Crystal & Case & Method & Remark & Result \\
\hline
a free-standing (100) film of 6 cation layers cut from polar orthorhombic (Pca21) Hf0.5Zr0.5O2 & polar axis c, Hf and Zr in alternate planes, with 2 H2O taken up on each face per 26 Å² cell & HSE06 on r2SCAN+rVV10 geometries & not checked against measurements; sensitive to the arrangement of H; the k-mesh can miss a band edge & χ (bulk CBM, P⁺ surface) 1.19 eV; bulk-based EA of the negatively polarized surface 1.13 eV \\
a free-standing (0001) film of 6 cation layers cut from layered hexagonal (P63/mmc) AlN & indexed on a 3.3 × 3.3 × 4.1 Å cell, bare & HSE06 on r2SCAN+rVV10 geometries & not checked against measurements; the k-mesh can miss a band edge & average bulk-based EA of the two surfaces 0.66 eV \\
isolated slab with 6 metal-atom layers built from bulk P21/c HfO$_2$ in the (010) orientation & after adsorption of 2 HCl per 26 Å² on each of the two surfaces & r2SCAN+rVV10 & not checked against measurements; sensitive to the arrangement of H; the k-mesh can miss a band edge & average bulk-based EA of the two surfaces 3.89 eV \\
a free-standing (110) film of 8 cation layers cut from polar orthorhombic (Pca21) ZrO2 & polar axis c, with 3 × (O added as a peroxide) on each face per 37 Å² cell & r2SCAN+rVV10 & not checked against measurements; the k-mesh can miss a band edge & average bulk-based EA of the two surfaces 3.70 eV \\
a free-standing (0001) film of 5 cation layers cut from α (corundum, R-3c) Al2O3 & indexed on a 4.8 × 4.8 × 13.0 Å cell, bare & one-shot HSE06 on r2SCAN+rVV10 orbitals and geometries & not checked against measurements; the k-mesh can miss a band edge & average bulk-based EA of the two surfaces -0.52 eV \\
($\bar{2}$01)-oriented freestanding β-Ga$_2$O$_3$ (C2/m) film 6 cation layers thick & orientation referred to a 12.2 Å × 3.0 Å × 5.8 Å cell, 2×1 periodic cell, after adsorption of 2 NH$_3$ per 45 Å² on each face & r2SCAN+rVV10 & not checked against measurements; sensitive to the arrangement of H; the k-mesh can miss a band edge & average bulk-based EA of the two surfaces 1.67 eV \\
freestanding (001)-oriented brookite (Pbca) TiO$_2$ film 3 cation layers thick & indexing cell: 9.2 × 5.4 × 5.1 Å, adsorbates: none & HSE06 on r2SCAN+rVV10 geometries & not checked against measurements; it may have no barrier to the lower form; only metastable; the k-mesh can miss a band edge & average bulk-based EA of the two surfaces 4.33 eV \\
Pbcn GeO$_2$ (100) slab model (α-PbO$_2$ prototype, 6 cation layers, no substrate) & indexing cell: 4.3 × 5.3 × 4.8 Å, adsorbates: none & one-shot HSE06 on r2SCAN+rVV10 orbitals and geometries & not checked against measurements; the k-mesh can miss a band edge & average bulk-based EA of the two surfaces 6.17 eV \\
free-standing SnO$_2$(101) thin film (rutile, P42/mnm, 6 cation layers) & per face and per 27 Å² cell: 1 O exchanged, each for 2 Cl & one-shot HSE06 on r2SCAN+rVV10 orbitals and geometries & not checked against measurements; a one-shot gap may be too wide; the k-mesh can miss a band edge & χ (mean of both faces) 6.27 eV; theoretical VBM–CBM gap (counting any surface states) 2.14 eV \\
unsupported w-ZnO(11$\bar{2}$0) film (P6_3mc, 10 cation layers) & uncovered surfaces & r2SCAN+rVV10 & not checked against measurements; the k-mesh can miss a band edge & average bulk-based EA of the two surfaces 5.06 eV \\
free-standing fluorite-type CeO$_2$ (Fm-3m) nanosheet with (110) faces and 7 cation layers & uncovered surfaces & one-shot HSE06 on r2SCAN+rVV10 orbitals and geometries & not checked against measurements; one-shot gaps come out too wide in this compound; the k-mesh can miss a band edge & χ (mean of both faces) 1.60 eV; theoretical VBM–CBM gap (counting any surface states) 4.05 eV \\